Computed values

Nb on the Ti site in K2TiBr4I2 [C2/m, No. 12] (1 in 4) was studied in AM05, where its total magnetic moment per cell equals 0.999 μB and its largest on-site spin moment equals 0.668 μB. Within HSE, CdHg3ZnTe5 (100) [Imm2, No. 44] (9.1 Å film) is found to have a calculated electronic band gap of 1.45 eV. Mn on the Zn site in Cd3ZnS3Te [Cm, No. 8] (1 in 4) was studied in DFT-LDA, where its total magnetic moment per cell equals 5 μB and its largest on-site spin moment equals 4.348 μB. Nb on the Mo site (site 3 of 5) in W3Mo5 [Pmm2, No. 25] (1 in 20) was studied in r²SCAN, where its DOS within ~0.4 eV of E_F equals 0.504 states/eV per atom. Within mBEEF, Sn2Se3Te [Pm, No. 6] (remark: doubtful: it includes the strain energy of another functional's geometry) is found to have a heat of formation of -0.24 eV atom⁻¹. Vanadium on the Ti site in Sc2TiInO [P4/mmm, No. 123] (1 in 6) was studied in GGA-PBEsol, where its substitution energy equals 0.84 eV. Within r²SCAN, TiZn6 (0001) [R-3m, No. 166] (13.8 Å film) is found to have a mean nearest-neighbour distance of 2.495 angstrom, a film thickness measured between the outermost atomic centers of 12.04 angstrom and a shortest nearest-neighbor distance of 2.427 angstrom. Within r²SCAN, a neutral Sc monovacancy (9-fold site) in Sc2Zr2BiAs [I4mm, No. 107] (30-atom cell) is found to have an average outward displacement of the defect's nearest neighbors of 0.003 angstrom and a maximum host-atom displacement of 0.119 angstrom.